Computed values

PBEsol gives a N atom occupying an O lattice site (site 2 of 4) in Ba2MnO3 in C2/c (1 in 12) (remark: not the ground state) a total magnetic moment per cell of 19 μB and a maximum atom-resolved spin moment of 3.766 μB.
HSE06 gives the Zr5TiZn4(110) surface in P4/mmm (4.6 Å film) a WF of 4.00 eV.
PBEsol+DMFT predicts that a two-dimensional crystal of TaCo2Te3 in P21/m (2 layers) has a largest local d moment surviving at long times in the paramagnet of 1.029 μB, a maximum instantaneous local moment of a d shell of 1.646 μB and a mass enhancement m*/m of 2.113.
mBEEF gives the (111) surface of Ba2IrO6 in Fm-3m (14.0 Å film) a WF of 4.95 eV.